First-principles data

Calculations on MgNbSb (P4/nmm) with rSCAN yield a mean density of states in a window of roughly ±0.2 eV centred on E_F of 0.674 states/eV per atom. Calculations on hexagonal zirconium(II) oxide with LDA yield a mean density of states in a window of roughly ±0.4 eV centred on E_F of 0.119 states/eV per atom. Calculations on Ti3C2P (P63/mmc) with HSE12s yield a cell volume per atom of 11.5 Å^3/atom. With r²SCAN+D3(BJ), we obtain for VNIBr3 (P-1) (in the VNICl3 lattice) a lowest optical phonon frequency at Γ (imaginary shown as negative) of 42.40 cm^-1.